## gaseous Ta(CH3NCH2)(N(CH3)2)4
ωB97M-V//ωB97X-D3(BJ) results
ground-state spin multiplicity: 2

## gaseous Mo(acac)3⁻, anion of: tris(acetylacetonato)molybdenum
ωB97M-V//ωB97X-D3(BJ) results
remark: spin-contaminated
ground-state spin multiplicity: 3

## gaseous Pt(NH2)3Cp
ωB97M-V//ωB97X-D3(BJ) results
remark: a ground state's spin is unsure
ground-state spin multiplicity: 1

## gaseous RuH(SiH3O)F4
ωB97M-V//ωB97X-D3(BJ) results
remark: spin-contaminated; a species has a lower, rearranged form
ground-state spin multiplicity: 3

## gaseous W(OH)4Cl
ωB97M-V//ωB97X-D3(BJ) results
ground-state spin multiplicity: 2

## gaseous Ir(OH)4F2
ωB97M-V//ωB97X-D3(BJ) results
ground-state spin multiplicity: 4

## gaseous MnCp(C2H4)(CO)2⁺, cation of: dicarbonyl(cyclopentadienyl)(ethylene)manganese
ωB97M-V//ωB97X-D3(BJ) results
ground-state spin multiplicity: 2

## gaseous RhCp(CO)(thf)⁺, cation of: carbonyl(cyclopentadienyl)(tetrahydrofuran)rhodium
ωB97M-V//ωB97X-D3(BJ) results
ground-state spin multiplicity: 2

## gaseous Ni(CH3CH(CH3)O)Cp
ωB97M-V//ωB97X-D3(BJ) results
ground-state spin multiplicity: 3